Ba₁₂BiO₃₂V₇ (Cm) / DFT-r2SCAN / atomic volume: 16.2 Å^3/atom
Cd2SnGeN4 (Pc) / r2SCAN+rVV10 / ρ_calc: 6.89 g cm⁻³ / signed distance to the hull of all other phases (positive above): 41 meV atom⁻¹ / crystal binding energy relative to isolated atoms: 3.70 eV atom⁻¹